compound & symmetry & method & remark & result \\
\hline
Ta$_2$MgS$_4$ & Imm2 & r2SCAN shifted to the HSE06 gap & - & n$_∞$ 3.32; optical dielectric constant 11.1; RI at 589 nm 4.61; long-wavelength birefringence 0.652; birefringence (λ = 589 nm) 2.232; direct absorption edge (α = 1 μm⁻¹) 1.82 eV \\
C$_{14}$H$_8$O$_3$ & C2/c & r2SCAN+rVV10 & - & mean Bader basin volume V$_{Bader}$ of C 9.1 Å3; mean Bader basin volume V$_{Bader}$ of H 6.4 Å3; mean Bader basin volume V$_{Bader}$ of O 16.6 Å3 \\
SrCuO2(O2) & P-1 & r2SCAN shifted to the HSE06 gap & - & n$_∞$ 2.22; optical dielectric constant 4.94; RI at 589 nm 2.45; long-wavelength birefringence 0.554; birefringence (λ = 589 nm) 0.697; constringence 5.3 \\
CuZr$_3$ & Cmcm & r2SCAN & - & ΔE$_f$ -0.05 eV atom⁻¹ \\
SnPd$_3$Sc$_2$ & P$\bar{3}$m1 & r2SCAN & - & ω$_p$ 3.09 eV; rms Fermi velocity ⟨v_F²⟩^(1/2) 3.65 ×10⁵ m/s; bulk resistivity × electron mean free path 20.4 ×10⁻¹⁶ Ω m²; minimum unscreened plasma frequency 3.06 eV; largest principal value of ω$_p$ 3.11 eV; product of bulk resistivity and mean free path (ρ$_{0λ}$) along the optimal axis 19.8 ×10⁻¹⁶ Ω m² \\
Zn$_5$K$_2$As$_4$ & Cmcm & r2SCAN shifted to the HSE06 gap & - & n$_∞$ 3.34; optical dielectric constant 11.2; RI at 589 nm 4.21; long-wavelength birefringence 0.096; birefringence (λ = 589 nm) 0.216; direct absorption edge (α = 1 μm⁻¹) 1.51 eV \\
Sc$_6$Ge$_2$AsS$_3$ & C2/m & r2SCAN & - & bulk modulus B 89 GPa \\
Sr6N3Br2Cl & P-3m1 & r2SCAN & - & avg. Bader charge (Sr) 1.44 e; avg. Bader charge (N) -2.02 e; avg. Bader charge (Br) -0.85 e; avg. Bader charge (Cl) -0.87 e \\
BiBa$_2$SbO$_6$ & C2/m & GW (G0W0 from r2SCAN) & - & calculated minimum vertical gap between the valence and conduction bands 4.37 eV; spectral weight of the quasiparticle peak at the VBM 0.78; quasiparticle residue at the bottom of the conduction band 0.82; calculated electronic band gap E$_g$ with SOC included 2.95 eV; calculated minimum vertical band gap in the presence of SOC 4.11 eV \\
TaZr$_{14}$Hf & Amm2 & r2SCAN & - & N(E$_F$) 1.09 per eV per atom \\
MoVAs$_2$ & Pmc2$_1$ & r2SCAN & metallic, and in good metals electrons carry most of the heat & Pugh ratio (K/G) 1.41; P-wave velocity V$_P$ 5.74 km/s; transverse speed of sound 3.47 km/s; average sound velocity 3.83 km/s; Debye temperature (Θ$_D$) 453 K; glass limit of κ$_{lat}$ 1.1 W m⁻¹ K⁻¹ \\
Au$_2$SiS$_3$ & Pnnm & r2SCAN+rVV10 shifted to the HSE06 gap & - & calculated absorption threshold measured from the band-gap energy 0.54 eV; direct absorption edge (α = 10 μm⁻¹) 3.35 eV; direct optical absorption coefficient α at λ = 589 nm 0.36 per μm; theoretical maximum power conversion efficiency of a 0.5 μm thick solar cell from direct absorption 11.9 % \\